First-principles data

Compound  Symmetry  System  Theory  Remark  Result
Li3Ag3F5Br  P3m1  -  SevenNet-l3i5 (machine-learned potential)  -  formation energy from the elements -1.8 eV per atom
In2SeS  -  atomically thin sheet, +4% uniaxial strain in its plane, at right angles to a shortest lattice vector  DFT (r2SCAN)  -  strain energy 9.094 meV per atom; uniaxial stress (tension positive) 2.127 N/m
zinc tin trioxide  No. 155  -  rigid-ion Morse (force field)  -  lowest optical phonon frequency at Γ (imaginary shown as negative) 114.1 cm⁻¹
BeCo  Pm-3m  -  DFT (LDA)  -  net magnetic moment μ 0.2 μ_B/atom
Li4CaMgSi2  R3m  +2% biaxial strain in the (0001) plane, other dimensions held  PET-OMat-S (machine-learned potential)  -  strain energy 4.376 meV per atom; direction-averaged in-plane stress σip (positive for tension) 1.775 GPa
CdAuP3  C2/m  -3% biaxial strain in the (010) plane  PBE+D3(BJ)  doubtful: it includes the strain energy of another functional's geometry  strain energy 15.52 meV per atom
VOSe  Pmn21  -  DFT-PBEsol  -  a-axis lattice constant 3.101 Å; b-axis length 5.445 Å; length of lattice vector c 5.163 Å; D_calc 5.558 g/cm^3; mean nearest-neighbour (NN) spacing 2.059 Å
CoNiCu  No. 156  -  DFT (LDA)  -  density of states within about 0.2 eV of the Fermi energy 1.042 states/eV per atom; mean magnitude of the group velocity on the Fermi surface 2.986 10⁵ m/s; spin polarization around the Fermi energy -63.08 %; maximum atom-resolved spin moment 1.432 μB
Nb4BPS2  No. 164  -  vdW-DF-cx  -  density of states within about 0.2 eV of the Fermi energy 0.511 states/eV per atom
AuGaSeTe  No. 187  at 1 GPa  PBE+D3(BJ)  -  a-axis lattice constant 4.055 Å; length of lattice vector c 15.21 Å; D_calc 7.256 g/cm^3; mean nearest-neighbour (NN) spacing 2.550 Å; average Au-site bond length (4 nearest neighbors) 2.623 Å
GeSi2C2Sn  No. 8  -2% uniaxial strain along [001]  DFT-PBEsol  -  density of states within about 0.2 eV of the Fermi energy 0.089 states/eV per atom; strain energy 2.605 meV per atom; axial stress under uniaxial loading (tensile positive) -2.717 GPa
Al7N2P3As2  Imm2  +1% uniaxial strain along [001]  DFT-PBEsol  -  strain energy 0.368 meV per atom; axial stress under uniaxial loading (tensile positive) 0.705 GPa